Computed values

Formula, Space group, System, Method, Result
Zr4BN3, "Pm-3m, No. 221", "neutral vacant nitrogen site (Va_N), vs. pure elements, 32 atoms/cell", PET-OMat-S (machine-learned potential), E_f 3.52 eV
CuCo2Ti3(10-10) surface, "P-3m1, No. 164", d_slab = 7.2 Å, SevenNet-l3i5 (machine-learned potential), γ_surf 1.73 J m⁻²
ordered Hf0.8Ti0.2N(100) surface, "I4/m, No. 87", d_slab = 3.5 Å, PBEsol, density of states within about 0.2 eV of the Fermi energy 0.555 states/eV per atom
Ag2O3, "Fdd2, No. 43", "lead replacing silver (Pb_Ag), 1/12 substitution", r2SCAN, lattice parameter a 10.62 Å; unit cell dimension b 13.07 Å; c lattice constant 3.660 Å; average distance from the impurity site to the 4 nearest atoms 2.175 Å; ΔV_atom/V_atom 1.529 %